Simulation summary

CdCs2GeTe4 (space group I-42m)
functional: TM
effective mass of electrons: 0.46 m₀

SnBiO2Br (space group Fmm2)
functional: DFT-PBEsol
effective mass of electrons: 0.27 m₀

ordered Hg0.5Zn0.5S (space group Pmn21)
functional: MS1
effective mass of electrons: 0.11 m₀

Sn2HfSiO6 (space group R3)
functional: rVV10
effective mass of electrons: 0.97 m₀

BiInRbCsI6 (space group F-43m)
functional: r2SCAN-L
effective mass of electrons: 0.12 m₀

ordered GaAl0.5In0.5Se3 (space group Cm)
functional: rev-vdW-DF2
effective mass of electrons: 0.12 m₀

GeI2 (space group R-3m), atomically thin sheet, 3-layer stack
functional: HISS
effective mass of electrons: 0.22 m₀

Sn2HfS4Se2 (space group C2/m), atomically thin sheet, 1L
functional: r2SCAN+rVV10
effective mass of electrons: 0.62 m₀

ordered CdSiSb0.5As1.5 (space group C2)
functional: DFT-PBEsol
effective mass of electrons: 0.04 m₀

Al8As3PSb4 (space group C2)
functional: rSCAN
remark: doubtful
effective mass of electrons: 0.33 m₀

Ge4Sn2SeTe5 (space group Cm)
functional: hybrid DFT (HSE06)
remark: doubtful: the cells may differ in a second way, such as a distortion that only some of them made, so their differences needn't come from the stated change
effective mass of electrons: 0.15 m₀

AlNaI4 (space group I-4)
functional: PBEsol+D3(BJ)
effective mass of electrons: 0.45 m₀

Ag4Sr4TeS3Br4 (space group I4mm)
functional: DFT (r2SCAN)
effective mass of electrons: 0.27 m₀

OsGe (space group P213)
functional: DFT-PBEsol
remark: doubtful
effective mass of electrons: 4.87 m₀

CrFrSe2 (space group R-3m)
functional: LAK
effective mass of electrons: 0.40 m₀

ordered Zn0.5Cd0.5S0.25Te0.75 (space group Cmm2)
functional: DFT (r2SCAN)
effective mass of electrons: 0.11 m₀

SrI2 (space group R-3m), atomically thin sheet, 3-layer stack
functional: DFT (LDA)
effective mass of electrons: 0.53 m₀

Al2ScYN4 (space group R3m)
functional: r2SCAN+SOC
effective mass of electrons: 0.35 m₀

KCsTe3 (space group Cmc21)
functional: DFT (LDA)
effective mass of electrons: 0.59 m₀

Mg2SeIBr (space group C2/m)
functional: MS0
remark: doubtful
effective mass of electrons: 0.41 m₀

Al2Ga3InN6 (space group P31m)
functional: DFT (r2SCAN)
effective mass of electrons: 0.22 m₀

ZnSnS2 (space group P63mc)
functional: rVV10
effective mass of electrons: 0.33 m₀

HgCa2I4 (space group R-3m), atomically thin sheet, 2-layer stack
functional: DFT (LDA)
effective mass of electrons: 0.50 m₀

PtSnTiS6 (space group Cm)
functional: r2SCAN+SOC
remark: doubtful
effective mass of electrons: 1.50 m₀